Crystal	Symmetry	Functional	Remark	Result
AgCu2Al	Pm	rSCAN	-	density of states within about 0.2 eV of the Fermi level 0.271 states/eV per atom
Fe6ZnGe	P4/mmm	HSE06	doubtful: it relaxed to a cell whose proportions differ from the given one's by over 8%	density of states within about 0.2 eV of the Fermi level 0.380 states/eV per atom; spin polarisation near the Fermi level -34.76 %; largest spin moment on one atom 3.090 μB